Simulation summary

With r2SCAN, we obtain for a pair of Mo atoms, each substituting for Cu, in Cu [Fm3̄m, cubic] (3.65 Å pair in a 108-site cell, parent sites 3.57 Å apart, 4 host atoms common to both first shells) an excess relaxation volume of the pair over the two separated defects combined of 0.1 Å3, a greatest distance moved by a host atom of 0.06 Å, a Mo Bader charge of 0.57 e, a minimum Mo-Cu distance of 2.56 Å and an offset Δr(Mo) from the lattice site of 0.04 Å.
Calculations on the Cu-F complex (substitutional Cu and off-center substitutional F on two Mo sites) in Mo [Im3̄m, cubic] (separated by 2.38 Å, their lattice sites by 3.15 Å, no host atom adjacent to both, 4 Mo around F, 108-site supercell) with r2SCAN yield an excess relaxation volume of the pair over the two separated defects combined of -0.1 Å3, a greatest distance moved by a host atom of 0.05 Å, a Cu Bader charge of -0.35 e, a minimum Cu-Mo distance of 2.61 Å, an offset Δr(Cu) from the lattice site of 0.30 Å and a F Bader charge of -0.80 e.